First-principles data

Within DLPNO-CCSD(T)/CBS//B3LYP-D4 plus ωB97M-V/SMD solvation with no outer waters and a literature proton hydration energy, the aqueous equilibrium [Ti(OH)3(H2O)3]⁺ ⇌ [Ti(OH)4(H2O)2] + H⁺ (remark: the same calculation in ωB97M-V/SMD missed its lab check; the method's mean absolute error on like measurements is 4.4 log units) is found to have a pKa at 25 °C of 4.9. the dissociation step [Ru(OH)2(H2O)4]⁺ = [Ru(OH)3(H2O)3] + H⁺ (aqueous) was studied in ωB97M-V/SMD//B3LYP-D4 with no outer waters and a literature proton hydration energy (remark: this method missed its lab check; the method's mean absolute error on like measurements is 4.1 log units), where its pKa at 25 °C equals 6.6 and its standard Gibbs energy of reaction at 25 °C equals 37.8 kJ/mol. the deprotonation of [Al(C6H5O2)(H2O)4]²⁺ in water to give [Al(C6H4O2)(H2O)4]⁺ and H⁺ (ligand, in any protonation state: catecholate) was studied in PBE0-D3(BJ)/SMD//B3LYP-D4 with no outer waters and a literature proton hydration energy (remark: the same calculation in ωB97M-V/SMD missed its lab check; the method's mean absolute error on like measurements is 4.1 log units), where its pKa at 25 °C equals -2.0. Within r²SCAN-D4/SMD//B3LYP-D4 with 12 explicit outer waters, the aqueous-phase deprotonation step [MoF(OH)3(H2O)2] → [MoF(OH)4(H2O)]⁻ + H⁺ (remark: the same calculation in ωB97M-V/SMD missed its lab check; the method's mean absolute error on like measurements is 2.6 log units) is found to have a pKa at 25 °C of 4.8. the aqueous ionization of [YCl2(H2O)6]⁺ to [YCl2(OH)(H2O)4] and H⁺ accompanied by H2O loss was studied in PBE0-D3(BJ)/SMD//B3LYP-D4 with 12 explicit outer waters (remark: the same calculation in ωB97M-V/SMD missed its lab check; the method's mean absolute error on like measurements is 2.2 log units; a species may have a lower form), where its pKa at 25 °C equals 4.7. the aqueous equilibrium [La(H2O)9]³⁺ ⇌ [La(OH)(H2O)7]²⁺ + H2O + H⁺ was studied in PBE0-D3(BJ)/SMD//B3LYP-D4 with no outer waters and a literature proton hydration energy (remark: the same calculation in ωB97M-V/SMD missed its lab check; the method's mean absolute error on like measurements is 4.1 log units), where its pKa at 25 °C equals 11.7. Within ωB97M-V/SMD//B3LYP-D4 with no outer waters and a literature proton hydration energy, the aqueous equilibrium [Cu(OH)(H2O)] ⇌ [Cu(OH)2]⁻ + H⁺ (remark: this method missed its lab check; the method's mean absolute error on like measurements is 4.1 log units) is found to have a pKa at 25 °C of 8.7 and a standard Gibbs energy of reaction at 25 °C of 49.7 kJ/mol. the dissociation step [VOCl(OH)(H2O)3]⁺ = [VO2Cl(H2O)3] + H⁺ (aqueous) was studied in PBE0-D3(BJ)/SMD//B3LYP-D4 with no outer waters and a literature proton hydration energy (remark: the same calculation in ωB97M-V/SMD missed its lab check; the method's mean absolute error on like measurements is 4.1 log units), where its pKa at 25 °C equals -5.0. Within LC-ωPBE-D3(BJ)/SMD//B3LYP-D4 with no outer waters and a literature proton hydration energy, the dissociation of [Fe(OH)3(H2O)3] into [Fe(OH)4]⁻, H⁺ and 2 H2O in water (remark: the same calculation in ωB97M-V/SMD missed its lab check; the method's mean absolute error on like measurements is 4.1 log units) is found to have a pKa at 25 °C of 1.3. Within ωB97M-V/SMD//B3LYP-D4 with 12 explicit outer waters, the aqueous ionization of [Ga(OH)2(H2O)4]⁺ to [Ga(OH)3(H2O)2] and H⁺ accompanied by H2O loss (remark: this method missed its lab check; the method's mean absolute error on like measurements is 1.6 log units) is found to have a pKa at 25 °C of 5.5 and a standard Gibbs energy of reaction at 25 °C of 31.3 kJ/mol. the aqueous equilibrium [CrCl2(H2O)4]⁺ ⇌ [CrCl2(OH)(H2O)3] + H⁺ was studied in PBE0-D3(BJ)/SMD//B3LYP-D4 with 12 explicit outer waters (remark: the same calculation in ωB97M-V/SMD missed its lab check; the method's mean absolute error on like measurements is 2.2 log units), where its pKa at 25 °C equals 4.9. Within LC-ωPBE-D3(BJ)/SMD//B3LYP-D4 with no outer waters and a literature proton hydration energy, the dissociation step [Al(C6H4O2)(H2O)4]⁺ = [Al(C6H4O2)(OH)(H2O)3] + H⁺ (aqueous) (ligand, in any protonation state: catecholate) (remark: the same calculation in ωB97M-V/SMD missed its lab check; the method's mean absolute error on like measurements is 4.1 log units) is found to have a pKa at 25 °C of 4.1. Within r²SCAN-D4/SMD//B3LYP-D4 with 12 explicit outer waters, the aqueous-phase deprotonation step [MoO2(C2H4NO2)(OH)(H2O)] → [MoO3(C2H4NO2)(H2O)]⁻ + H⁺ (ligand, in any protonation state: glycinate) (remark: the same calculation in ωB97M-V/SMD missed its lab check; the method's mean absolute error on like measurements is 2.6 log units) is found to have a pKa at 25 °C of -2.3. the aqueous-phase deprotonation step [WOF3(OH)(H2O)] → [WO2F3(H2O)]⁻ + H⁺ was studied in ωB97M-V/C-PCM//B3LYP-D4 with no outer waters and a literature proton hydration energy (remark: the same calculation in ωB97M-V/SMD missed its lab check), where its pKa at 25 °C equals -5.9. Within PBE0-D3(BJ)/SMD//B3LYP-D4 with no outer waters and a literature proton hydration energy, the dissociation step [Cd(NO3)(H2O)5]⁺ = [Cd(NO3)(OH)(H2O)4] + H⁺ (aqueous) (ligand, in any protonation state: nitrate) (remark: the same calculation in ωB97M-V/SMD missed its lab check; the method's mean absolute error on like measurements is 4.1 log units) is found to have a pKa at 25 °C of 13.6. the equilibrium [WOF5]⁻(aq) + H2O ⇌ [WOF5(OH)]²⁻(aq) + H⁺(aq) was studied in LC-ωPBE-D3(BJ)/SMD//B3LYP-D4 with no outer waters and a literature proton hydration energy (remark: the same calculation in ωB97M-V/SMD missed its lab check; the method's mean absolute error on like measurements is 4.1 log units), where its pKa at 25 °C equals 15.1. the deprotonation of [Zn(H2O)6]²⁺ in water to give [Zn(OH)(H2O)5]⁺ and H⁺ was studied in r²SCAN-D4/SMD//B3LYP-D4 with no outer waters and a literature proton hydration energy (remark: the same calculation in ωB97M-V/SMD missed its lab check; the method's mean absolute error on like measurements is 4.0 log units), where its pKa at 25 °C equals 9.2. Within ωB97M-V/SMD//B3LYP-D4 with 12 explicit outer waters plus a DLPNO-CCSD(T) correction found without them, the aqueous equilibrium [Sn(C2H3N3)(H2O)3]²⁺ ⇌ [Sn(C2H3N3)(OH)(H2O)2]⁺ + H⁺ (ligand, in any protonation state: 1,2,4-triazole) (remark: the same calculation in ωB97M-V/SMD missed its lab check; the method's mean absolute error on like measurements is 1.9 log units) is found to have a pKa at 25 °C of 2.5. the aqueous equilibrium [Fe(H3SiO4)(H2O)5]²⁺ ⇌ [Fe(H3SiO4)(OH)(H2O)4]⁺ + H⁺ (ligand, in any protonation state: silicate) was studied in ωB97M-V/C-PCM//B3LYP-D4 with no outer waters and a literature proton hydration energy (remark: the same calculation in ωB97M-V/SMD missed its lab check), where its pKa at 25 °C equals -5.8. the dissociation step [WO(OH)2(H2O)3]⁺ = [WO(OH)3(H2O)2] + H⁺ (aqueous) was studied in r²SCAN-D4/SMD//B3LYP-D4 with 12 explicit outer waters (remark: the same calculation in ωB97M-V/SMD missed its lab check; the method's mean absolute error on like measurements is 2.6 log units), where its pKa at 25 °C equals 0.9. the dissociation of aqueous [Ta(C6H6O7)(OH)3(H2O)] into [Ta(C6H5O7)(OH)3]⁻, H⁺ and H2O (ligand, in any protonation state: citrate) was studied in PBE0-D3(BJ)/SMD//B3LYP-D4 with 12 explicit outer waters (remark: the same calculation in ωB97M-V/SMD missed its lab check; the method's mean absolute error on like measurements is 2.2 log units), where its pKa at 25 °C equals -4.0. the dissociation of aqueous [Cu(C2HO4)(H2O)2] into [Cu(C2O4)(H2O)]⁻, H⁺ and H2O (ligand, in any protonation state: oxalate) was studied in PBE0-D3(BJ)/SMD//B3LYP-D4 with no outer waters and a literature proton hydration energy (remark: the same calculation in ωB97M-V/SMD missed its lab check; the method's mean absolute error on like measurements is 4.1 log units), where its pKa at 25 °C equals 3.4. the aqueous-phase deprotonation step [Ge(C3H3O4)(OH)3(H2O)] → [Ge(C3H2O4)(OH)3(H2O)]⁻ + H⁺ (ligand, in any protonation state: malonate) was studied in ωB97M-V/SMD//B3LYP-D4 with 12 explicit outer waters (remark: this method missed its lab check; the method's mean absolute error on like measurements is 1.6 log units), where its pKa at 25 °C equals 0.9 and its standard Gibbs energy of reaction at 25 °C equals 5.1 kJ/mol. Within DLPNO-CCSD(T)/CBS//B3LYP-D4 plus ωB97M-V/SMD solvation with no outer waters and a literature proton hydration energy, the aqueous-phase deprotonation step [SnCl2(OH)2(H2O)2] → [SnCl2(OH)3(H2O)]⁻ + H⁺ (remark: the same calculation in ωB97M-V/SMD missed its lab check; the method's mean absolute error on like measurements is 4.4 log units) is found to have a pKa at 25 °C of 2.3. Within PBE0-D3(BJ)/SMD//B3LYP-D4 with no outer waters and a literature proton hydration energy, the aqueous equilibrium [Ni(C2H8N2)(H2O)4]²⁺ ⇌ [Ni(C2H8N2)(OH)(H2O)3]⁺ + H⁺ (ligand, in any protonation state: ethylenediamine) (remark: the same calculation in ωB97M-V/SMD missed its lab check; the method's mean absolute error on like measurements is 4.1 log units) is found to have a pKa at 25 °C of 13.9. the aqueous equilibrium [WOF4(H2O)] ⇌ [WOF4(OH)]⁻ + H⁺ was studied in r²SCAN-D4/SMD//B3LYP-D4 with no outer waters and a literature proton hydration energy (remark: the same calculation in ωB97M-V/SMD missed its lab check; the method's mean absolute error on like measurements is 4.0 log units), where its pKa at 25 °C equals -4.8. Within ωB97M-V/SMD//B3LYP-D4 with no outer waters and a literature proton hydration energy, the dissociation of aqueous [LaF3(H2O)5] into [LaF3(OH)(H2O)3]⁻, H⁺ and H2O (remark: this method missed its lab check; the method's mean absolute error on like measurements is 4.1 log units) is found to have a pKa at 25 °C of 13.2 and a standard Gibbs energy of reaction at 25 °C of 75.6 kJ/mol. Within r²SCAN-D4/SMD//B3LYP-D4 with no outer waters and a literature proton hydration energy, the deprotonation of [Ti(OH)(H2O)5]²⁺ in water to give [Ti(OH)2(H2O)4]⁺ and H⁺ (remark: the same calculation in ωB97M-V/SMD missed its lab check; the method's mean absolute error on like measurements is 4.0 log units) is found to have a pKa at 25 °C of 2.8. the aqueous-phase deprotonation step [Zr(H3SiO4)(OH)3(H2O)2] → [Zr(H3SiO4)(OH)4(H2O)]⁻ + H⁺ (ligand, in any protonation state: silicate) was studied in ωB97M-V/C-PCM//B3LYP-D4 with no outer waters and a literature proton hydration energy (remark: the same calculation in ωB97M-V/SMD missed its lab check), where its pKa at 25 °C equals 7.7. Within PBE0-D3(BJ)/SMD//B3LYP-D4 with no outer waters and a literature proton hydration energy, the equilibrium [VO2Cl2]⁻(aq) + H2O ⇌ [VO2Cl2(OH)]²⁻(aq) + H⁺(aq) (remark: the same calculation in ωB97M-V/SMD missed its lab check; the method's mean absolute error on like measurements is 4.1 log units) is found to have a pKa at 25 °C of 14.3. the aqueous equilibrium [MoO2(C2H4NO2)(C2H5NO2)(OH)] ⇌ [MoO3(C2H4NO2)(C2H5NO2)]⁻ + H⁺ (ligand, in any protonation state: glycinate) was studied in PBE0-D3(BJ)/SMD//B3LYP-D4 with 12 explicit outer waters (remark: the same calculation in ωB97M-V/SMD missed its lab check; the method's mean absolute error on like measurements is 2.2 log units), where its pKa at 25 °C equals 0.5. the aqueous-phase deprotonation step [Ni(C2O4)(H2O)4] → [Ni(C2O4)(OH)(H2O)3]⁻ + H⁺ (ligand, in any protonation state: oxalate) was studied in ωB97M-V/SMD//B3LYP-D4 with 12 explicit outer waters (remark: this method missed its lab check; the method's mean absolute error on like measurements is 1.6 log units), where its pKa at 25 °C equals 10.3 and its standard Gibbs energy of reaction at 25 °C equals 58.7 kJ/mol.